First-principles data

Calculations on RhTe2Br in C2/m with HSE06 yield a calculated least direct gap of 1.25 eV, a calculated band gap with spin-orbit coupling of 0.54 eV and a calculated least direct gap with spin-orbit coupling of 1.08 eV. Calculations on MnZnSi4O10 in P4/ncc with HSE06 yield a calculated least direct gap of 4.35 eV.